DFT results

* ScNi2Sb [P63/mmc], (10-10) surface, 10.9 Å film: SG4 near-Fermi-level density of states (DOS, window half-width ≈ 0.2 eV) 0.680 states/eV per atom
* HfZrH4S4 [C2/m]: LDA volume 17 Å³/atom
* LaNiO6At [P312], neutral La interstitial, 27-atom cell: r2SCAN+rVV10 cell spin magnetic moment 3 Bohr magnetons, largest local magnetic moment (spin contribution) 0.871 Bohr magnetons
* Al₂MnV, (110)-oriented film, about 12 Å thick, with Si for the outermost Al: PBEsol (remark: doubtful) E_vac − E_F 4.5 eV